First-principles data

Task: estimate the GGA-PBEsol result for a neutral Al-on-As antisite (site 1 of 4) in Ga2Al5BAs8 (Fmm2) (32-atom cell).
Answer: theoretical widest gap near the Fermi level 0.235 eV and theoretical gap between filled and empty levels 0.000 eV

Q: What does HSE06+D3 give for a sheet of orthorhombic silicon diarsenide (No. 55) (thickness of 2 layers)?
A: The theoretical band gap is 1.86 eV.

Q: What does r2SCAN+rVV10 give for a neutral Y-site vacancy (v(Y)) (6-fold site) in orthorhombic yttrium vanadium oxide Y3VO7 (No. 20) (44-atom supercell)?
A: The net spin moment of the cell is 3 μB and the largest spin moment on one atom is 0.679 μB.

Task: estimate the r²SCAN result for monoclinic NbTa3Li2Na2Te8 (No. 8).
Answer: energy of formation -0.67 eV/atom

Task: estimate the HISS result for a neutral Al vacancy in BaZnAlSi2 (I-4m2) (25-atom cell).
Answer: density of states within about 0.4 eV of the Fermi level 0.216 states/eV per atom

Task: estimate the LDA result for a neutral Se vacancy (site 2 of 3) in Cd5ZnSe3Te3 (P3m1) (36-atom cell).
Answer: theoretical widest gap near the Fermi level 0.337 eV and theoretical gap between filled and empty levels 0.337 eV

Q: What does GGA-PBEsol give for neutral Al on the Zr site (Al(Zr)) in trigonal Al3NiRhIrZr3 (No. 143) (27-atom host supercell, chemical potentials taken from the elemental phases)?
A: The defect formation energy is 0.92 eV.

Task: estimate the HSE result for orthorhombic palladium platinum germanide Pd2PtGe2 (No. 36).
Answer: density of states within about 0.2 eV of the Fermi level 0.261 states/eV per atom

Q: What does HSE give for neutral Hf on the Pt site (Hf(Pt)) (next to 12 Pt) in monoclinic intermetallic HfPt7 (No. 12) (32-atom supercell)?
A: The density of states within about 0.4 eV of the Fermi level is 0.517 states/eV per atom.

Q: What does r2SCAN+SOC give for a neutral Ti-site vacancy (V(Ti)) (site 2 of 4) in tetragonal intermetallic Ti9ZnIn2 (No. 123) (24-atom supercell)?
A: The density of states within about 0.4 eV of the Fermi level is 1.228 states/eV per atom.

Task: estimate the GGA-PBEsol result for C substituting for N (1-fold site) in LiN3 (R-3m) (1 in 24).
Answer: substitution energy 2.93 eV

Q: What does SevenNet-0 (machine-learned potential) give for cubic lithium tantalum ruthenium silicide LiTaRuSi (No. 216)?
A: The lowest optical phonon at the zone centre (negative if imaginary) is 105.0 cm⁻¹.

Task: estimate the PBEsol+D3(BJ) result for the (10-10) surface of Ca3STe2 (P63/mmc) (7.3 Å film) (remark: doubtful: the cells may differ in a second way, such as a distortion that only some of them made, so their differences needn't come from the stated change).
Answer: surface energy 1.20 J/m2

Q: What does PET-OMat-S (machine-learned potential) give for a neutral Sn-site vacancy (V(Sn)) (site 1 of 5) in monoclinic ordered Sn0.4375Ge0.125Si0.4375 (No. 3) (32-atom host supercell, chemical potentials taken from the elemental phases) (remark: doubtful: a label or description may not fit the structure that was computed)?
A: The defect formation energy is 1.75 eV.

Task: estimate the LDA result for a neutral Co-site vacancy (V(Co)) in tetragonal nickel cobalt telluride NiCo2Te4 (No. 141) (28-atom supercell).
Answer: density of states within about 0.4 eV of the Fermi level 0.565 states/eV per atom

Task: estimate the r²SCAN result for Lu substituting for Y (next to 8 Mg and 6 Y) in SrMg5Y4 (P4/mmm) (1 in 16).
Answer: density of states within about 0.4 eV of the Fermi level 0.931 states/eV per atom